Calculated properties

[r2SCAN+U] Rb2MnF5 (P4/mmm, no. 123): calculated least direct gap = 2.31 eV
[DFT-PBE] Cs2LaInF6 (Fm-3m, no. 225): calculated least direct gap = 3.98 eV